Crystal	Symmetry	System	Theory	Remark	Result
h-boron nitride	P6_3/mmc	N-vacancy pair (N(B)–V(B)), at the measured lattice, charge +1, spin 1, about C2v symmetry, nucleus: N with 2 N at 1.36 to 1.39 Å, part of the defect and with the most spin, mean of 2 alike	r2SCAN on HSE06 geometries	in a test radical the isotropic part was over 25% off the all-electron value	isotropic ¹⁴N hyperfine coupling a 26.2 MHz; axial ¹⁴N hyperfine coupling b (A∥ = a + 2b) 18.2 MHz
aluminum nitride (AlN)	-	Ti-Zn pair (Ti(Al)–Zn(Al)), charge +1, spin 1/2, about Cs symmetry, nucleus: N with 4 Al at 1.89 to 1.90 Å, 2.93 Å from the atom with the most spin	r2SCAN on HSE06 geometries	in a test radical the isotropic part was over 25% off the all-electron value	isotropic ¹⁴N hyperfine coupling a 3.78 MHz; axial ¹⁴N hyperfine coupling b (A∥ = a + 2b) 2.89 MHz
wurtzite GaN	P63mc	In on Ga's site next to Li on Ga's site, charge -1, spin 1/2, about Cs symmetry, nucleus: N with 4 Ga at 1.95 to 1.96 Å, 2.98 Å from the atom with the most spin, mean of 2 alike	PBEsol on HSE06 geometries	-	isotropic ¹⁴N hyperfine coupling a 2.81 MHz; axial ¹⁴N hyperfine coupling b (A∥ = a + 2b) 2.64 MHz; quadrupole coupling eQVzz/h of ¹⁴N 0.22 MHz; net spin on the atom (in its Voronoi cell) 0.049 electrons